1. HgCd3SSe3 in Cm: DFT-HSE06 calculated bandgap 1.09 eV
2. GaAl2As3 in I-4m2, +1% uniaxial strain along [001]: GFN1-xTB (tight binding) strain energy Es 0.359 meV atom⁻¹, uniaxial stress σ (positive in tension) 0.506 GPa